First-principles data

We ran r²SCAN+rVV10 on the thallium(0001)/aluminum fluoride (01−12) (rhombohedral trifluoride type) interface and found that its interface distance d_int is 2.44 angstrom.